Relaxed structures from a DFT study of these cases:
- Pt in place of one Mo atom 1.2 Å below the Si-terminated hexagonal MoSi2(10-11) surface
- Pt in place of one Mo atom 1.7 Å below the Si-terminated hexagonal MoSi2(10-11) surface
- Pt in place of one Mo atom 2.4 Å below the Si-terminated hexagonal MoSi2(10-11) surface
- Pt in place of one Mo atom 4.6 Å below the Si-terminated hexagonal MoSi2(10-11) surface

They can include metastable forms, forms that only their symmetry keeps from distorting, and reference structures, such as a clean host or a free molecule. Many lattices were held, and may come from another functional. Learned potentials proposed many of the starting structures, and made any amorphous part.

A slab (17 Mo, 1 Pt and 40 Si atoms), relaxed in rev-vdW-DF2 with the first 18 atoms held:
58
Lattice="8.0505 0 0 -2.6412 8.8361 0 0 0 23.8" pbc="T T F"
Si 4.406 2.539 5.5
Si 6.859 3.272 5.518
Si 3.085 6.957 5.5
Si 5.538 7.69 5.518
Si 1.932 0.578 6.096
Si 0.611 4.996 6.096
Mo 4.406 0.114 6.648
Si 6.879 0.835 6.639
Mo 3.085 4.532 6.648
Si 5.559 5.253 6.639
Mo 0.622 2.592 7.217
Mo -0.699 7.01 7.217
Si 3.085 2.107 7.795
Mo 5.548 2.862 7.786
Si 1.764 6.525 7.795
Mo 4.228 7.28 7.786
Si 0.632 0.189 8.338
Si -0.689 4.607 8.338
Si 5.506 0.477 8.886
Si 1.748 4.175 8.881
Si 4.184 4.895 8.896
Si 0.432 8.589 8.866
Si 7.317 2.189 9.502
Si 5.996 6.598 9.495
Si 4.227 2.449 10.022
Si 2.89 6.863 10.036
Mo 1.734 1.719 10.087
Mo 0.414 6.137 10.068
Mo 5.997 4.209 10.631
Mo 4.66 8.626 10.599
Mo 4.198 0.045 11.168
Si 0.411 3.709 11.244
Mo 2.87 4.468 11.218
Si -0.914 8.136 11.19
Si 4.662 6.208 11.731
Si 5.959 1.812 11.758
Si 0.308 1.331 12.295
Si 2.908 2.117 12.296
Si -0.949 5.777 12.323
Si 1.546 6.509 12.357
Si 3.313 8.268 13.027
Si 4.624 3.835 13.051
Mo -2.28 7.759 13.361
Si 0.232 8.445 13.443
Mo -0.947 3.323 13.465
Si 1.483 4.1 13.579
Mo 4.603 1.394 14.009
Mo 3.319 5.818 14.1
Pt 1.576 1.601 14.398
Mo 0.142 6.147 14.527
Si 5.744 5.418 14.713
Si 7.129 1.01 14.826
Si 1.94 7.85 15.207
Si 3.247 3.382 15.261
Si -1.158 8.119 15.732
Si 5.683 2.816 15.816
Si 4.519 7.614 15.761
Si -0.625 4.282 16.067

A slab (17 Mo, 1 Pt and 40 Si atoms), relaxed in rev-vdW-DF2 with the first 18 atoms held:
58
Lattice="8.0505 0 0 -2.6412 8.8361 0 0 0 23.8" pbc="T T F"
Si 4.406 2.539 5.5
Si 6.859 3.272 5.518
Si 3.085 6.957 5.5
Si 5.538 7.69 5.518
Si 1.932 0.578 6.096
Si 0.611 4.996 6.096
Mo 4.406 0.114 6.648
Si 6.879 0.835 6.639
Mo 3.085 4.532 6.648
Si 5.559 5.253 6.639
Mo 0.622 2.592 7.217
Mo -0.699 7.01 7.217
Si 3.085 2.107 7.795
Mo 5.548 2.862 7.786
Si 1.764 6.525 7.795
Mo 4.228 7.28 7.786
Si 0.632 0.189 8.338
Si -0.689 4.607 8.338
Si 5.504 0.475 8.886
Si 1.751 4.177 8.876
Si 4.189 4.898 8.893
Si 0.433 8.586 8.87
Si 7.317 2.183 9.493
Si 5.996 6.6 9.498
Si 4.225 2.451 10.024
Si 2.893 6.857 10.039
Mo 1.738 1.716 10.091
Mo 0.415 6.137 10.074
Mo 5.996 4.215 10.623
Mo 4.659 8.623 10.588
Mo 4.2 0.048 11.182
Si 0.41 3.711 11.214
Mo 2.878 4.466 11.213
Si -0.91 8.135 11.2
Si 5.964 1.798 11.733
Si 4.666 6.217 11.751
Si 0.325 1.313 12.283
Si 2.924 2.118 12.307
Si -0.96 5.772 12.345
Si 1.537 6.519 12.371
Si 3.304 8.255 13.016
Si 4.649 3.857 13.051
Mo -0.935 3.296 13.403
Mo -2.277 7.794 13.373
Si 1.515 4.13 13.495
Si 0.209 8.449 13.477
Mo 4.596 1.401 14.043
Mo 3.346 5.825 14.107
Pt 1.493 1.706 14.47
Mo 0.159 6.082 14.542
Si 7.066 0.967 14.775
Si 5.824 5.308 14.886
Si 3.295 3.409 15.25
Si 1.923 7.838 15.208
Si 4.541 7.591 15.744
Si 5.851 2.998 15.792
Si 0.146 3.654 15.789
Si -1.151 7.971 15.757

A slab (17 Mo, 1 Pt and 40 Si atoms), relaxed in rev-vdW-DF2 with the first 18 atoms held:
58
Lattice="8.0505 0 0 -2.6412 8.8361 0 0 0 23.8" pbc="T T F"
Si 4.406 2.539 5.5
Si 6.859 3.272 5.518
Si 3.085 6.957 5.5
Si 5.538 7.69 5.518
Si 1.932 0.578 6.096
Si 0.611 4.996 6.096
Mo 4.406 0.114 6.648
Si 6.879 0.835 6.639
Mo 3.085 4.532 6.648
Si 5.559 5.253 6.639
Mo 0.622 2.592 7.217
Mo -0.699 7.01 7.217
Si 3.085 2.107 7.795
Mo 5.548 2.862 7.786
Si 1.764 6.525 7.795
Mo 4.228 7.28 7.786
Si 0.632 0.189 8.338
Si -0.689 4.607 8.338
Si 5.501 0.479 8.892
Si 1.747 4.173 8.878
Si 4.177 4.894 8.891
Si 0.428 8.593 8.874
Si 7.321 2.189 9.499
Si 6.001 6.61 9.484
Si 4.206 2.45 10.043
Si 2.879 6.864 10.044
Mo 1.737 1.716 10.09
Mo 0.401 6.134 10.063
Mo 5.982 4.212 10.605
Mo 4.667 8.633 10.616
Mo 4.195 0.036 11.179
Si 0.4 3.711 11.236
Mo 2.861 4.465 11.182
Si -0.912 8.126 11.235
Si 5.975 1.801 11.725
Si 4.695 6.214 11.66
Si 1.425 6.525 12.34
Si 0.359 1.35 12.357
Si 2.825 2.106 12.404
Si -0.991 5.743 12.383
Si 3.331 8.294 12.947
Si 4.598 3.837 13.065
Mo 7.04 3.345 13.399
Mo -2.296 7.724 13.403
Si 1.512 4.047 13.577
Si 0.202 8.477 13.568
Pt 3.295 5.874 13.832
Mo 4.677 1.354 14.031
Mo 1.446 1.677 14.59
Mo 0.219 6.085 14.563
Si 7.106 0.909 14.751
Si 5.932 5.379 15.057
Si 2.035 7.794 15.25
Si 3.373 3.121 15.382
Si 5.804 3.014 15.811
Si 0.13 3.647 15.76
Si 4.551 7.258 15.773
Si -1.124 8.081 15.754

A slab (17 Mo, 1 Pt and 40 Si atoms), relaxed in rev-vdW-DF2 with the first 18 atoms held:
58
Lattice="8.0505 0 0 -2.6412 8.8361 0 0 0 23.8" pbc="T T F"
Si 4.406 2.539 5.5
Si 6.859 3.272 5.518
Si 3.085 6.957 5.5
Si 5.538 7.69 5.518
Si 1.932 0.578 6.096
Si 0.611 4.996 6.096
Mo 4.406 0.114 6.648
Si 6.879 0.835 6.639
Mo 3.085 4.532 6.648
Si 5.559 5.253 6.639
Mo 0.622 2.592 7.217
Mo -0.699 7.01 7.217
Si 3.085 2.107 7.795
Mo 5.548 2.862 7.786
Si 1.764 6.525 7.795
Mo 4.228 7.28 7.786
Si 0.632 0.189 8.338
Si -0.689 4.607 8.338
Si 1.759 4.183 8.848
Si 5.497 0.468 8.893
Si 4.184 4.892 8.892
Si 0.426 8.59 8.868
Si 7.303 2.174 9.502
Si 5.985 6.604 9.506
Si 4.203 2.438 10.036
Si 2.893 6.86 10.047
Mo 1.724 1.711 10.075
Mo 0.403 6.134 10.07
Mo 4.659 8.633 10.64
Mo 5.985 4.196 10.661
Si 0.438 3.726 11.112
Mo 4.187 0.031 11.186
Mo 2.846 4.463 11.171
Si -0.903 8.12 11.21
Si 5.942 1.763 11.751
Si 4.659 6.181 11.772
Si 0.429 1.276 12.323
Si -0.946 5.819 12.338
Si 2.845 2.104 12.365
Si 1.535 6.508 12.388
Si 4.642 3.841 12.966
Si 3.331 8.275 13.017
Pt -0.847 3.33 13.279
Mo -2.275 7.74 13.408
Si 1.612 4.093 13.544
Si 0.221 8.498 13.524
Mo 4.713 1.423 14.04
Mo 3.401 5.797 14.023
Mo 1.487 1.685 14.52
Mo 0.172 6.052 14.541
Si 7.169 0.781 14.889
Si 5.775 5.605 15.109
Si 3.337 3.389 15.189
Si 1.992 7.734 15.161
Si 5.93 3.14 15.616
Si 0.234 3.655 15.689
Si -1.101 8.042 15.74
Si 4.48 7.455 15.903

A slab (17 Mo, 1 Pt and 40 Si atoms), relaxed in rev-vdW-DF2 with the first 18 atoms held:
58
Lattice="8.0505 0 0 -2.6412 8.8361 0 0 0 23.8" pbc="T T F"
Si 4.406 2.539 5.5
Si 6.859 3.272 5.518
Si 3.085 6.957 5.5
Si 5.538 7.69 5.518
Si 1.932 0.578 6.096
Si 0.611 4.996 6.096
Mo 4.406 0.114 6.648
Si 6.879 0.835 6.639
Mo 3.085 4.532 6.648
Si 5.559 5.253 6.639
Mo 0.622 2.592 7.217
Mo -0.699 7.01 7.217
Si 3.085 2.107 7.795
Mo 5.548 2.862 7.786
Si 1.764 6.525 7.795
Mo 4.228 7.28 7.786
Si 0.632 0.189 8.338
Si -0.689 4.607 8.338
Si 1.723 4.158 8.836
Si 4.256 4.911 8.829
Si 5.519 0.472 8.879
Si 0.433 8.6 8.864
Si 7.327 2.183 9.496
Si 6.019 6.612 9.507
Si 4.265 2.393 10.009
Si 2.886 6.933 10.014
Mo 1.754 1.751 10.087
Mo 0.449 6.107 10.102
Mo 5.96 4.227 10.615
Mo 4.677 8.627 10.621
Pt 2.925 4.462 11.088
Mo 4.21 0.053 11.179
Si 0.398 3.743 11.19
Si -0.89 8.138 11.238
Si 5.994 1.815 11.756
Si 4.691 6.215 11.788
Si 0.39 1.362 12.341
Si 2.835 2.065 12.392
Si -0.915 5.773 12.366
Si 1.495 6.605 12.442
Si 3.349 8.275 13.016
Si 4.743 3.882 13.05
Mo -0.88 3.372 13.371
Mo -2.258 7.776 13.401
Si 0.217 8.52 13.583
Si 1.504 4.107 13.732
Mo 4.693 1.438 14.004
Mo 3.375 5.817 13.99
Mo 1.502 1.69 14.555
Mo 0.183 6.127 14.592
Si 7.155 0.939 14.801
Si 5.837 5.437 14.876
Si 3.368 3.354 15.16
Si 2.028 7.81 15.188
Si 5.879 3.11 15.715
Si 0.16 3.636 15.819
Si 4.526 7.489 15.776
Si -1.158 8.072 15.78
